Simulation summary

According to rev-vdW-DF2//r2SCAN+rVV10, the reaction Ru(tmm)(CO)3 → Ru(tmm)(CO)2* + CO* (Ru(tmm)(CO)3 = tricarbonyl(trimethylenemethane)ruthenium) at a full inhibitor layer of N,N-dimethylaniline (bound by PhNMe2 → C8H10N* + ½ H2; 1.9 per nm²) on bare Ru(0001) surface (cell footprint 1.57 nm²) (remark: not checked against measurements; the inhibitors move aside, over an unknown barrier) has a reaction energy (from the separated reactants to the adsorbed products) of -0.80 eV.
According to TASK, a Ge dangling bond with mixed back-bonding (two O, one Ge) near GeO2-covered Ge(001), model 2 (z = 1.2 Å into amorphous GeO2, with z = 0 at interface 1) (remark: one site in one model; shallow levels aren't counted) has a stable charge with the Fermi level at the VBM of Ge of 1 e and a stable charge with the Fermi level at the CBM of Ge of -1 e.
At the PBE0-D3(BJ) on r2SCAN+rVV10 geometries level, the reaction Si-N + HF → Si-F + H-N of one molecule with one Si-N bond in Si44N62H26 model of a-SiN:H with 20% hydrogen content (one site picked for a low TS, d(Si–N) = 1.78 Å, CN(attacked Si) = 4 N, CN(leaving N) = 1 H + 2 Si, angles to the bond at N = 112°, 133°) (remark: the glass is a bond-switching model) shows a computed gap of the cell at Γ (before the molecule comes) of 5.71 eV and a computed gap of the cell at Γ (with the molecule beside it, before it reacts) of 5.80 eV.
According to DFT (r2SCAN), a V_O defect in the TiN(001)–m-HfO2(010)–TiN(001) sandwich (interface 2, m-HfO2 side, 6.9 Å from the electrode's surface plane, site bonded to 4 Hf, 9.4×10¹³ /cm²) (remark: one site in one model; not checked against measurements) has a formation energy at the electrode's Fermi level (against O2 molecules) of 6.68 eV, a scavenging energy to move this site's O into the electrode (negative if favourable) (on an inner site of the electrode's N, which is pushed towards the interface or into it) of 6.77 eV, a scavenging energy to move this site's O into the electrode (negative if favourable) (in a vacancy of N that the electrode already has) of 2.12 eV and an energy to move this site's O to the nearer interface (negative if favourable) of 0.81 eV.
At the r2SCAN+rVV10 level, the etch step (*GeH)(*Si)2SiF + HF(g) + H2O(g) → (*Si)2SiF2 + *GeH2 + H2O(g) (HF breaking the Si-Ge dimer bond, with H2O as the proton's relay) on hydrogen-passivated Si0.5Ge0.5(100)-2×1 surface with a single H bonded to every dimer atom (initial d(Si–F) = 1.62 Å, d(Si–Si) = 2.35 and 2.36 Å, d(Si–Ge) = 2.46 Å at the reacting Si, 2.46 Å bond cleaved, 1.22 nm² supercell) (remark: its k-points omit Γ, so the gap may be too wide; one random arrangement of the alloy) shows a highest occupied level of the slab (before the step, relative to vacuum) of -5.23 eV, a lowest unoccupied level of the slab (before the step, relative to vacuum) of -3.62 eV, a highest occupied level of the slab (after the step, with any gaseous product gone, relative to vacuum) of -5.23 eV and a lowest unoccupied level of the slab (after the step, with any gaseous product gone, relative to vacuum) of -3.52 eV.
According to r2SCAN-D4/SMD//B3LYP-D4, the aqueous oxidation of the Si-H bond of Si(OSiH3)3-H (a cluster model of silicon's native oxide) by H2O2 (3 additional explicit water molecules, 1 M etchant, stepwise oxidation) (remark: this method missed its lab check) has a Gibbs energy of the reactant complex relative to the separated reactants (25 °C) of 31.9 kJ/mol, a Gibbs energy of the intermediate relative to the separated reactants (adduct, 25 °C) of 69.0 kJ/mol, a Gibbs energy of the second transition state relative to the separated reactants (H-O forms, Si-H breaks, O-O breaks and H transfer, 25 °C) of 67.7 kJ/mol and a Gibbs energy of the product complex relative to the separated reactants (25 °C) of -427.9 kJ/mol.
According to HSE06-D3(BJ)//r2SCAN+rVV10, the reaction O-H* + WF6 → O-WF5* + HF (first ligand exchange) on hydroxylated monoclinic HfO2(001), with 7.6 bridging OH per nm² (calculated in a cell of 1.06 square nanometers) (remark: r2SCAN+rVV10 missed its lab check on barriers; a barrierless path may exist; includes a rearrangement after desorption; other bonds change too; the saddle may be that of another motion) has an overall barrier (largest rise from any state to a later one, desorption included) of 0.99 eV.
At the rev-vdW-DF2 level, RhF5 adsorbed on Rh(111) shows a shortest bond from adsorbate Rh to surface Rh of 2.62 Å, a shortest bond from adsorbate F to surface Rh of 2.11 Å and a longest Rh-F bond length within the adsorbate of 2.01 Å.
At the HSE06 ΔSCF on r2SCAN+rVV10 geometries level, a C atom (in C6H10; bonded to 3 H and C; one of 2 alike) of reacted 3-hexyne (inserted into a surface Si-Si bond) on Si(100)-(2×1), with one OH and one H on each dimer, and every OH on the same side of the row (coverage 0.85 per nm²) (remark: not checked against measurements; other products may be lower) shows a core-level C 1s binding-energy shift (relative to C bonded to 3 H and C in gaseous hexyne) of -1.18 eV.
At the DFT (r2SCAN) level, interstitial Hf diffusion in quartz (SiO2) (P3221) (path: the lowest for long-range travel along one line, charge +4) (remark: depends on the cell's size; a rival form or path lies close; not checked against measurements) shows a lowest principal value of the saddle's elastic dipole less the ground state's orientation average (positive if it expands the crystal) of -8.2 eV, a middle principal value of the saddle's elastic dipole less the ground state's orientation average (positive if it expands the crystal) of 3.7 eV and a highest principal value of the saddle's elastic dipole less the ground state's orientation average (positive if it expands the crystal) of 8.6 eV.
At the r2SCAN-D4/SMD//B3LYP-D4 with no outer waters level, the complex-formation step [Cr(HO2)2(H2O)4]⁺ + HO2⁻ → [Cr(HO2)3(H2O)3] + H2O in aqueous medium (ligand, in any protonation state: peroxide) (remark: the same calculation in ωB97M-V/SMD missed its lab check; the method's mean absolute error on like measurements is 8.8 log units) shows a log10 of the binding constant at 25 °C of 16.7.
At the DLPNO-CCSD(T)/CBS//B3LYP-D4 plus ωB97M-V/SMD solvation level, H3O⁺-assisted hydrolysis of In(OH)2(H2O)–PH2 (a cluster mimicking InP) at the In–P bond in water (hydrolytic pathway, 1 M etchant, 3 added explicit waters) (remark: this method missed its lab check; the change with temperature is unreliable; the metal has fewer neighbors than in many solids, so may react far more easily than its film; the metal may hold too few waters; ωB97M-V's barriers on metals are below measured ones) shows a log10 of the Eyring rate per bond in s⁻¹ (80 °C, 1 mol/L of etchant) of -1.7 and a log10 of the Eyring rate per bond in s⁻¹ (160 °C, 1 mol/L of etchant) of 0.9.
According to G0W0 from r2SCAN + r2SCAN relaxation energies, a Sb substitutional on Ga in GaP (remark: not converged with the cell's size; not checked against measurements) has a transition level above valence band (+2/+1) of 1.04 eV, a transition level above valence band (+1/0) of 1.43 eV and a transition level above valence band (0/-1) of 2.27 eV.
At the rev-vdW-DF2//r2SCAN+rVV10 level, the reaction Ru(tmm)(CO)3 → RuC7H6O3* (in which its C bonds to the surface's O; Ru(tmm)(CO)3 = tricarbonyl(trimethylenemethane)ruthenium) on hydroxylated monoclinic ZrO2(-111), with 4.5 bridging OH per nm² (1.33 nm² cell) (remark: not checked against measurements) shows a reaction energy (from the separated reactants to the adsorbed products, with the surface annealed) of -0.32 eV.
At the optB88-vdW//rev-vdW-DF2 level, Al(CH3) adlayer on the Al-terminated θ-CuAl2(001) surface (1.46 nm² of surface per periodic cell) (remark: not checked against measurements) shows a mean formation energy per adsorbate (0.7 per nm², against Al(s), CH4(g) and H2(g)) of 0.35 eV and a mean formation energy per adsorbate (9.6 per nm², against Al(s), CH4(g) and H2(g)) of 0.36 eV.
According to HSE06 on r2SCAN geometries, an O atom (bonded to 2 Ga; 2.81 Å from the defect) at an O vacancy (charge 0; the missing O was bonded to 3 Ga; nearest metals Ga at 1.6 Å, Ga at 1.7 Å, Ga at 2.4 Å, Ga at 2.8 Å and Zn at 3.1 Å) in a-GaZnO (Ga:Zn = 2:1) (remark: such values missed their lab check; a learned potential made the glass; includes a lasting rearrangement of the glass) has a quadrupole coupling C_Q of ¹⁷O of -5.39 MHz.
According to RPBE//rev-vdW-DF2, the (111) surface of TiSi (Pnma) (outer planes as cut: Ti/Ti/Si/Ti at depths of 0.0/0.3/0.5/0.7 Å, axes: 6.5 × 3.6 × 5.0 Å) (remark: not checked against measurements) has a work function of 3.25 eV.
According to r2SCAN-D4//PBE0-D3(BJ), the gas-phase reaction TaF4(NEtMe) → TaF4(NHMe) + C2H4 (remark: not checked against measurements) has a reaction enthalpy at 298 K of 82.6 kJ/mol.
At the rev-vdW-DF2 level, the reaction of adsorbed Al(N(CH3)2) with adsorbed H to form adsorbed Al and adsorbed HN(CH3)2 on the Al/Sc-terminated Al3Sc(111) surface (remark: the saddle is only one stage's, and another may be higher; a lower path, on which other bonds change too, may exist; DFT didn't follow the whole path) shows a Al-N distance in the transition state (breaking bond) of 1.90 Å, a N-H distance in the transition state (forming bond) of 1.55 Å, a magnitude of the transition state's imaginary frequency (rigid slab) of 1187 cm-1 and a zero-point correction to the forward barrier of -0.04 eV.
At the PBEsol on r2SCAN geometries level, vacancy-mediated Au diffusion in NiAl (Pm-3m) (Ni-site species + V_Ni pair, chemical-potential range cut off by elemental precipitation or spontaneous vacancies, stability against other compounds not imposed) (remark: the same calculation in r2SCAN missed its lab check; an upper bound; diffusion in real samples may be far faster) shows an activation energy of diffusion with equilibrium vacancies (Ni-rich) of 3.66 eV and an activation energy of diffusion with equilibrium vacancies (Al-rich) of 2.54 eV.
According to HSE06 on r2SCAN+rVV10 geometries, tetragonal (P42/nmc) Hf0.5Zr0.5O2 with Gd on 6.25% of the cation sites and compensating vacancies on 1.56% of the O sites (clamped to the polar phase's (111) plane at -3% biaxial strain, in its own lowest orientation, one quasi-random Hf15Zr15Gd2O63 cell) (remark: not checked against measurements; the tetragonal cell is distorted, and is tetragonal only on average; 4f levels left out) has a computed band gap (counting any defect levels) of 5.72 eV.
At the r2SCAN+rVV10 level, polar orthorhombic (Pca21) Hf0.5Zr0.5O2 with Si on 6.25% of the cation sites (all stresses relaxed to zero, one SQS model Hf15Zr15Si2O64, homogeneous (not domain-wall) switching with polar and spacer layers swapped) shows a mean travel of the anions relative to the cations of 0.437 Å and an effective charge of an anion over its travel of -1.94 e.
At the DFT (PBEsol) level, yttrium-doped wurtzite AlN (33.3% of cation sites) ((0001) film, 0% biaxial strain, one Al32Y16N48 SQS, single-domain) (remark: the same calculation in r2SCAN+rVV10 missed its lab check) shows a piezoelectric constant d33,f of a clamped film (along its normal) of 10.75 pm/V.
At the HSE06 ΔSCF on r2SCAN+rVV10 geometries level, a surface Y atom (bonded to 3 O and 4 F; 1.2 Å below the surface's top heavy atom; one of 5 alike) of fluorinated cubic Y2O3(111) (bixbyite structure, θ_F = 9.3 nm⁻²) (remark: its lab check passed, but had no case like this; one of several forms of this termination; its calibration, in a metal, may not carry over; less sure for a transition metal in a compound) shows a core-level Y 3d5/2 binding energy (from the vacuum level, calibrated to one measured line) of 162.40 eV.
According to PBEsol on HSE06 geometries, a pair made of a N substitutional on O and H in an interstitial position in sapphire (Al2O3) (charge -1, spin 1/2, about C1 symmetry, nucleus: Al with 6 O at 1.88 to 1.97 Å and 1 H at 1.93 Å, 1.93 Å from the atom with the most spin) (remark: this charge is never the stable one; the isotropic part lacks core polarization) has an isotropic ²⁷Al hyperfine coupling a of -14.4 MHz and an axial ²⁷Al hyperfine coupling b (A∥ = a + 2b) of 3.56 MHz.
At the ωB97M-V//ωB97X-D3(BJ) level, the gas-phase dissociation AlH2(NEtMe2)⁻ → AlH2⁻ + NEtMe2 (remark: not checked against measurements) shows a dissociation energy at 0 K of 0.41 eV.
According to ωB97M-V//ωB97X-D3(BJ), electron-impact ion-pair formation from gas-phase NbCl5(PH3) producing NbCl5⁻ and PH3⁺ (remark: not checked against measurements) has a thermochemical threshold energy at 0 K of 6.97 eV.
According to DFT (r2SCAN), a Zn atom (bonded to 4 O; 3.96 Å from the defect) at an O vacancy holding two H (charge +2; as one H on metal and a hydroxyl; the missing O was bonded to 2 In and 2 Zn; nearest metals Zn at 1.9 Å, Zn at 2.0 Å, In at 2.3 Å, In at 2.7 Å and Ga at 3.5 Å) in low-density amorphous InGaZnO4 (5.24 g/cm³) (remark: such values missed their lab check; a learned potential made the glass) has a quadrupole coupling C_Q of ⁶⁷Zn of 28.5 MHz and a field-gradient asymmetry η of 0.58.
At the hybrid DFT (HSE06) level, Al on Ga's site with added H near the interface of amorphous HfO2 on amorphous InGaZnO4 (1.0 Å into the amorphous InGaZnO4 from interface 1) (remark: one site in one model) shows a net spin moment (charge state +1) of 0.00 μB.
According to HSE06 on r2SCAN geometries, a Zn atom (bonded to 4 O; 3.54 Å from the defect) at an O vacancy holding two H (charge +2; as one H on metal and a hydroxyl; the missing O was bonded to 2 Ga and 1 Zn; nearest metals Ga at 1.7 Å, Ga at 2.1 Å, Zn at 2.2 Å, Zn at 3.3 Å and Zn at 3.5 Å) in amorphous Ga-Zn oxide (Ga:Zn = 1:1) (remark: such values missed their lab check; a learned potential made the glass) has a quadrupole coupling C_Q of ⁶⁷Zn of -28.3 MHz.
According to hybrid DFT (HSE06), a Hf atom (bonded to 8 O at 2.04 to 2.42 Å; 5.2 Å into the amorphous HfO2 from the interface) in a stack of amorphous HfO2 on amorphous In3GaZn2O8 (remark: one small model of the interface) has an intrinsic-atomic-orbital (IAO) charge of Hf (ground state) of 1.49 e.
According to DFT (r2SCAN), bulk GaAs (F-43m) in which 3.12% of the gallium sites are occupied by tin (impurity density 6.9×10²⁰ cm⁻³) (neutral dopants in a periodic supercell, undoped r2SCAN lattice parameters) (remark: the same calculation in HSE06 missed its lab check) has a change from spin-orbit coupling in the optical effective mass (undoped host with as many electrons in rigid bands) of 0.0 %.